With GGA-PBEsol, we obtain for Al2PAs (#160) (+0.5% biaxial strain in the (0001) plane) a static permittivity of 11.1.
With GGA-PBE, we obtain for GaAlP2 (#156) a static permittivity of 11.6.
Calculations on CaCl2 (P42/mnm) with GGA-PBE yield a static permittivity of 7.1. Measurements on CaCl2 (deformed rutile, Pnnm) find a static permittivity of 10.5.
With GGA-PBEsol, we obtain for rock-salt AlN (-2% biaxial strain in the (111) plane) a static permittivity of 16.0. Experimentally, unstrained AlN (hexagonal, P63mc) has a static permittivity of 9.1.